Calculated properties

adsorbed atomic Cl on Si-terminated, (112)-oriented tetragonal MoSi2 predosed with F to a coverage of 14.5 × 10¹⁴ atoms/cm², slab area 1.24 × 10⁻¹⁴ cm² per cell by r2SCAN+rVV10//rev-vdW-DF2 (remark: the same calculation in rev-vdW-DF2 missed its lab check on clean surfaces; the surface itself rearranges; the layer rearranges into a higher form than its reference, and a lower one may exist; the layer has a lower arrangement that the search missed; may include a further rebuilding of the surface) -> energy of adsorption (negative = exothermic) -3.25 eV, change in adsorbate binding energy from the clean surface (positive = weakened, negative = strengthened) 0.62 eV
RhH(CO)4 on O-precovered Rh(111) (7.9 O/nm²), slab area 1.01 × 10⁻¹⁴ cm² per cell by optB88-vdW//rev-vdW-DF2 (remark: the same calculation in rev-vdW-DF2 missed its lab check on clean surfaces; a ligand is bound by another atom than usual; the layer rearranges into a higher form than its reference, and a lower one may exist; an adsorbed state may be short-lived; it may split as it lands; the search may have missed a lower arrangement of the layer) -> energy of adsorption (negative = exothermic) -1.59 eV